monoclinic AgO<sub>8</sub>RhS<sub>2</sub> (001) surface in C2/m, outermost layer a half layer of Ag, subsurface O by r2SCAN -> surface energy 0.4 J/m2
tetragonal Ni<sub>2</sub>Ta (001) surface in I4/mmm, outermost layer Ni, subsurface Ta by r2SCAN -> surface energy 2.7 J/m2
triclinic Cd<sub>2</sub>CuO<sub>8</sub>P<sub>2</sub> (011) surface in P-1, outermost layer Cd, subsurface O by r2SCAN -> surface energy 0.6 J/m2
MgHfPt6 in P4/mmm, (112) surface, ending in MgHfPt6 over MgHfPt6 by r2SCAN -> surface energy 2.0 J/m2